DFT results

B2 WMo (Pm-3m) by PET-MAD-S 1.6 (machine-learned potential) → polycrystalline shear modulus in the Voigt-Reuss-Hill approximation 96.40 GPa, E_VRH 252.1 GPa, C11 348.5 GPa, C12 153.6 GPa, C44 95.72 GPa, Poisson's ratio (Voigt–Reuss–Hill average) 0.308